Calculated properties

cesium oxide CsO in Immm, +1% uniaxial strain parallel to [001] | GLLB-SC | mean electron mass 0.75 electron masses